Calculated properties

Crystal & Symmetry & Theory & Result \\
\hline
NaPuH$_{2}$Br$_{8}$ & P$\bar{1}$, no. 2 & r2SCAN+rVV10 & magnitude of e²qQ/h at the H site 0.123 MHz; highest zero-field quadrupole resonance frequency of the H nuclei 0.093 MHz \\
CaCuRhO4 & C2/c & r2SCAN+U & formation energy per atom -1.60 eV/atom \\
TiTaO4 & I41md & r2SCAN+U & in-plane (ab) electron effective mass 1.2 m0; m$_{e}$*[001] 2.0 m0 \\
Ag$_{3}$IrF$_{6}$ & P2$_{1}$/c, no. 14 & r2SCAN & electron density-of-states effective mass 0.52 m0; CB effective density of states at 300 K 9.3e+18 cm⁻³; energy offset of the second conduction band from the first 1.53 eV; hole mass 13 m0; m$_{h}$* (DOS) 9.0 m0; N$_{v}$ at 300 K 6.7e+20 cm⁻³ \\
CaAg$_{2}$GeSe$_{4}$ & I222, no. 23 & r2SCAN+rVV10 & energy above hull (E$_{hull}$) 45 meV per atom; energy of cohesion 3.64 eV/atom; theoretical density 5.49 g/cm^3 \\
FeRu$_{3}$Ir$_{4}$ & C2/m, no. 12 & r2SCAN & 3d-projected local density of states at the Fermi level per eV per iron atom 0.64; 4d-projected local density of states at the Fermi level per eV per ruthenium atom 1.06; 5d-projected local density of states at the Fermi level per eV per iridium atom 0.69 \\
Rb3LiS2 & Ibam & r2SCAN+rVV10 & average electron effective mass 0.38 m0 \\
SrCaMgGa & F$\bar{4}$3m, no. 216 & r2SCAN & modulus of elasticity in shear 19.3 GPa; elastic modulus 47.5 GPa; Poisson ratio (ν) 0.23; theoretical density 3.12 g/cm^3; modulus of hydrostatic compression 29.5 GPa; universal elastic anisotropy index 1.4 \\